Computed values

According to r2SCAN with HSE06 band edges, Al at the Be position (Al(Be)) in CdBeS2 in I-42d, no. 122 (in the growth limit that most favours this defect) has a formation energy with Fermi level at valence band top (charge +1) of -2.07 eV, a formation energy with Fermi level at valence band top (charge 0) of 1.41 eV and a formation energy with Fermi level at valence band top (charge -1) of 4.98 eV.